DFT results

Task: estimate the r2SCAN result for a (01-12)-oriented surface of Ba<sub>4</sub>HfO<sub>6</sub> (R-3c, no. 167) (O-terminated, with 2 Ba, O, O, Ba and O beneath, from the bulk band edges).
Answer: EA -0.67 eV